Calculated properties

Calculations on rhombohedral Zn$_{3}$CdBe$_{3}$S$_{7}$ (R3m, No. 160) with DFT (PBEsol) yield a calculated largest eigenvalue gap in the neighborhood of the Fermi level of 1.871 eV and a calculated energy separation between the highest filled and lowest empty states of 1.871 eV.